First-principles data

Crystal	Space group	Method	Remark	Maximum zone-center phonon frequency (no LO-TO splitting) [1/cm]
Ti2NbMo5	C2/m	MACE-MPA-0 (machine-learned potential)	without LO-TO splitting	279
La3AuS6	P-1	DFT-PBEsol	without LO-TO splitting	342